Computed values

compound, system, functional, remark, mean harmonic wavenumber weighted by IR intensity [cm-1]
α-cristobalite SiO2(101) with 4.9 single silanols per nm², "band of the Si-O stretch of OH bonded to Si (mixed with the bend of OH bonded to Si; motion of the slab's own bonds; the lower in wavenumber of 2 such; 2 modes per cell) at the reacting site before the step O-MoCl4* + BEt3 → O-MoEtCl3* + BEt2Cl (earlier: MoCl5 binds at O-H and loses Cl as HCl), 1.6 nm² cell", DFT (PBEsol), such values missed their lab check in r2SCAN+rVV10, 902